Computed values

crystal  case  functional  remark  vacuum level shift relative to the unmodified surface, referenced to the electrostatic potential deep in the slab [eV]
a rearranged form of bare monoclinic HfO2(001), after replacing 5.7 O per nm² by 2 Cl each  1.05 nm² cell  HSE06//r2SCAN+rVV10  a rebuilt layer, which a real surface needn't reach  0.40